{"compound": "Sc3HfZr", "space_group": "C2/m", "method": "DFT (r2SCAN)", "bulk modulus [GPa]": 68}
{"compound": "Ba₂Zn₄Sn₃Bi", "space_group": "P-4m2", "method": "DFT (r2SCAN)", "unscreened plasma energy of free electrons [eV]": 4.24, "least unscreened plasma energy over polarisations [eV]": 1.31, "lowest plasmon [eV]": 11.40, "sunlight absorbed by an opaque piece [%]": 42, "daylight through a 10 nm film [%]": 17, "width of hyperbolic range [eV]": 0.33}